Computed values

compound  space group  system  theory  remark  result
SrPbZrHfO$_6$  I$\bar{4}$  at the lattice parameters of SrPbZrTiO$_6$  WC  -  computed E$_g$ (direct) 3.382 eV
CNdNi3  Pm-3m  at 4.5 GPa  PBEsol  -  magnetic moment per atom 0.48 Bohr magnetons per atom
WMoO6  -  sheet  r2SCAN+rVV10  doubtful  ionisation energy 9.14 eV
ScLaBiFeO$_6$  R3  ε = +1.5% along [0001], all other strain components zero  r2SCAN  not the ground state  computed electronic band gap 1.89 eV
chalcopyrite CuGaSe2  I-42d  -  r2SCAN+D4  -  lowest zone-center optical phonon frequency (negative if imaginary) 64.60 cm^-1
YScAlN$_3$  P3m1  +1% (0001) biaxial strain  PBEsol  -  V/N 11.4 Å3/atom
Mg$_2$Ni$_3$P  R$\bar{3}$m  -  PET-OMat-S (machine-learned potential)  -  enthalpy of formation -0.50 eV/atom
GaAlSb2  R3m  -1.5% uniaxial strain along [11-20]  PBEsol  -  strain-induced change in total energy 1.701 meV/atom; σ (uniaxial, tension positive) -1.232 GPa
WMo$_2$  Fmmm  -1% axial strain in the [010] direction  PBE  -  maximum first-shell W–neighbour separation r$_{max}$ 2.757 Å; strain averaged over the two transverse directions 0.320 %
CaHBr  -  freestanding sheet  PBE  -  electron affinity (EA) 2.83 eV
ZrNb$_2$MoN$_4$  P3m1  at the lattice parameters of ZrW$_2$MoN$_4$  rSCAN  -  average DOS within approximately ±0.2 eV of the Fermi level 0.275 states/eV per atom
CuGa$_2$O$_4$  Fd$\bar{3}$m  at the lattice parameters of MnGa$_2$O$_4$  PBEsol  -  magnetic moment per atom 0.00 Bohr magnetons per atom